Simulation summary

PBEsol on r2SCAN+rVV10 geometries predicts that a Pca2_1 HfO2 (011) slab in vacuum (8 cation layers) (polarization along c, H2O adsorbed on both sides, 3 per side per 37 Å² surface cell) (remark: not checked against measurements; includes the effect of the field from its faces' net charge) has a surface excess energy per unit area relative to the parent crystal and gaseous H2O at 0 K, averaged over both sides of -0.059 J/m2 and an E_form from bulk monoclinic P21/c and free molecular H2O at 0 K of 43.0 meV per cation. PBEsol on r2SCAN+rVV10 geometries predicts that a c-ZrO2 (100) slab in vacuum (Fm-3m, 4 cation layers) (uncovered surfaces) (remark: not checked against measurements; the film left that phase as it relaxed, and what it became depends on the search) has a slab energy in excess of the bulk crystal divided by the total area of both surfaces of 1.173 J/m2, an energy difference E − E_m (m: bulk monoclinic P21/c phase) of 615.6 meV per cation and a magnitude of the vacuum-level offset between the two faces of 0.00 eV. r2SCAN on r2SCAN+rVV10 geometries predicts that a free-standing (001) film of 8 cation layers cut from tetragonal (P42/nmc) Hf0.5Zr0.5O2 (indexed on a 3.6 × 3.6 × 5.2 Å cell, Hf and Zr in alternate planes, in-plane lattice relaxed, with areas as cut, bare) (remark: not checked against measurements; the film left that phase as it relaxed, and what it became depends on the search) has a slab energy in excess of the bulk crystal divided by the total area of both surfaces of 0.950 J/m2, an energy difference E − E_m (m: bulk monoclinic P21/c phase) of 303.7 meV per cation and a magnitude of the vacuum-level offset between the two faces of 0.01 eV.